Simulation summary

Task: estimate the r2SCAN+rVV10//rev-vdW-DF2 result for iodine loss from adsorbed SiI₂CH₃ (SiI₂CH₃* → SiICH₃* + I*) on the Si/Ti-terminated C54-TiSi₂(131) slab with bulk axes a < b < c (remark: not checked against measurements).
Answer: reaction energy (each species adsorbed separately) -0.30 eV

Task: estimate the r2SCAN with HSE06 band edges result for a sulfur substitutional on oxygen in α-gallium sesquioxide (space group R3̄c) (remark: an unsure finite-size correction; such peaks were too low in GaN).
Answer: emission peak if radiative (electron capture at charge +5) 1.94 eV

Q: What does HSE06 ΔSCF on r2SCAN geometries give for a chlorine substitutional on selenium adjacent to a lithium substitutional on zinc in zinc blende ZnSe (space group F4̄3m) (charge 0, atom: Li with 1 Cl at 2.46 Å and 3 Se at 2.48 Å, part of the defect) (remark: such values missed their lab check, which had only other elements)?
A: The core-level Li 1s binding-energy shift (relative to Li on Zn's site at charge -1) is 1.06 eV.

Q: What does r2SCAN give for polar orthorhombic HfO₂ (space group Pca2_1) with compensating V_O on 3.12% of O sites and La on 12.5% of cation sites, the dopants filling adjacent cation planes normal to the b axis in turn (stress-free, Hf28La4O62 cell, lowest unconstrained path found for polarization reversal in 32 formula units) (remark: not checked against measurements)?
A: The switching barrier is 51.6 meV per formula unit.

Task: estimate the LAK on r2SCAN geometries result for cubic SrTiO3 (Pm-3m) with Sb on 6.25% of the Ti sites (1.0×10²¹ cm⁻³) (periodic array of neutral dopants, at the undoped r2SCAN lattice, no spin-orbit coupling) (remark: not checked against measurements; forms that distort the whole host were lower).
Answer: dopant scattering potential for electrons (rms matrix element times cell volume, between states 0.80 Å⁻¹ apart and 0.09 eV from the band edge) 39 eV Å³

Task: estimate the r2SCAN result for a sulfur substitutional on carbon adjacent to a titanium substitutional on silicon in 4H-carborundum (in its lowest form at each charge) (remark: not checked against measurements).
Answer: transition level above valence band (+2/+1) 1.62 eV, pressure coefficient of the transition level's height above the valence band (+2/+1) 6 meV/GPa and pressure coefficient of the transition level's depth below the conduction band (+2/+1) -4 meV/GPa

Q: What does transition-state theory on rev-vdW-DF2//r2SCAN+rVV10 give for the reaction La-O-H* + InMe3 → La-O-InMe2* + CH4 (next cycle's ligand exchange; following O-H* + LaCp3 → O-La(C5H5)2* + CpH and then O-La(C5H5)2* + H2O → O-La(C5H5)(OH)* + CpH and then O-La(C5H5)(OH)* + H2O → O-La(OH)2* + CpH; the grafted La is bonded to two O and two OH of the surface) on low-cristobalite SiO₂(101) carrying 4.9 single (Q³) SiOH groups per 100 Å² (1.63 nm² cell) (remark: r2SCAN+rVV10 missed its lab check on barriers; a higher saddle may lie on the way; the reference surface relaxed to a lower form; the starting fragment isn't quite the equation's)?
A: The log10 of the rate of crossing the barrier in s⁻¹ (from the gas at 1 Torr, per free site, 200 °C) is 2.7, the log10 of the rate of crossing the barrier in s⁻¹ (from the gas at 1 Torr, per free site, 300 °C) is 2.3, the log10 of the rate of crossing the barrier in s⁻¹ (from the gas at 1 Torr, per free site, 400 °C) is 2.0, the log10 of the rate constant of crossing the barrier in s⁻¹ (from the adsorbed state, 100 °C) is 1.5, the log10 of the rate constant of crossing the barrier in s⁻¹ (from the adsorbed state, 200 °C) is 3.6 and the log10 of the rate constant of crossing the barrier in s⁻¹ (from the adsorbed state, 300 °C) is 5.0.

Task: estimate the DD-PBE0 on HSE06 geometries result for an yttrium substitutional on aluminum adjacent to an yttrium substitutional on aluminum in α-aluminum(III) oxide (charge -1, spin 1/2, about C1 symmetry, nucleus: O with 3 Al at 1.81 to 2.04 Å and 1 Y at 2.26 Å, 3.09 Å from the atom with the most spin).
Answer: isotropic ¹⁷O hyperfine coupling a -51.0 MHz, axial ¹⁷O hyperfine coupling b (A∥ = a + 2b) -3.41 MHz, quadrupole coupling eQVzz/h of ¹⁷O 3.63 MHz and net spin on the atom (in its Voronoi cell) 0.057 electrons

Q: What does DD-PBE0 give for Cl on O's site in amorphous InGaZnO4 of low density (4.75 g/cm³) (at an O site originally bonded to Zn at 1.95 Å, Zn at 2.00 Å, Zn at 2.05 Å, In at 2.06 Å) (remark: a learned potential made the glass; not checked against measurements; one site in one model; includes a lasting rearrangement of the glass)?
A: The reaction energy of filling the O vacancy (negative if favourable) (from ½Cl2, charge 0 when empty and +1 when filled, Fermi level at the conduction band minimum) is -1.66 eV.

Q: What does PBEsol on r2SCAN+rVV10 geometries give for a free-standing (0001) film of 7 cation layers cut from wurtzite (P63mc) ZnO (2×2 cell, with 2 × (OH⁻ added on the positive face and H⁺ added on the negative face), doped with 1 Be for Zn per 36 Å² cell, dopants in the outermost cation layer at the polarization's positive face) (remark: not checked against measurements; sensitive to the arrangement of H)?
A: The change on doping in the vacuum-level step (polarization's positive face minus polarization's negative face) is 0.88 eV.

Q: What does ωB97M-V//ωB97X-D3(BJ) give for the reactant complex of the gas-phase oxidative addition Cu(acac) + HCl → CuH(acac)Cl (singlet; acac: acetylacetonate) (remark: not checked against measurements)?
A: The enthalpy at 298 K relative to the separated reactants is -51.2 kJ/mol.

Q: What does RPBE//r2SCAN+rVV10 give for the etch step *TaF4 + *F → TaF5(g) (the Ta is an adatom, and takes F from the terrace) on Ta(110) with 0.8 F per nm² on its terrace (1.23 nm² cell) (remark: not checked against measurements; a higher saddle may lie on the way; other bonds change too)?
A: The activation barrier is 1.48 eV, the reverse barrier (from the adsorbed products) is 1.01 eV and the overall barrier (largest rise from any state to a later one, desorption included) is 1.55 eV.